Simulation summary

VCu₂AgSe₄ (No. 111) by r2SCAN+rVV10 => density 5.38 g/cm³, energy above competing phases 13 meV/atom, cohesive energy 3.88 eV/atom
NiK₂S₂ (No. 139) by r2SCAN+rVV10 => density 2.22 g/cm³, energy above competing phases 188 meV/atom, cohesive energy 3.43 eV/atom
Sn₃InNa (No. 10) by DFT-r2SCAN => density 5.02 g/cm³, cohesive energy 2.75 eV/atom, states at Fermi level 0.03 per eV per atom
ReCsCl₄ (No. 15) by r2SCAN+rVV10 => density 4.51 g/cm³, cohesive energy 3.56 eV/atom